DFT results

formula & symmetry & method & electron band mass [m0] \\
\hline
Be$_2$RuH$_6$ & Fm$\bar{3}$m, #225 & DFT-HSE06 & 0.70 \\